DFT results

AsO4Rh (space group Cmmm, orthorhombic) / DFT-PBEsol / ρ 6.719 g cm⁻³ / average nearest-neighbor distance ⟨d_NN⟩ 1.882 Å / a-axis length 6.215 Å / cell parameter along the b axis 6.380 Å / cell length c 3.014 Å / ⟨d_NN⟩ (As site, 6-fold coordination) 1.887 Å
HfPtS6Sn (space group P312, trigonal) / DFT-HSE06 / theoretical band gap 2.18 eV
Ga6P5Sb (space group P3m1, trigonal) / rev-vdW-DF2 (remark: doubtful: it includes the strain energy of another functional's geometry) / enthalpy of formation -0.30 eV per atom
CuHf2Zr3 (space group P4/mmm, tetragonal) / PET-OMat-S (machine-learned potential) (remark: without LO-TO splitting) / top zone-centre optical mode 178 cm⁻¹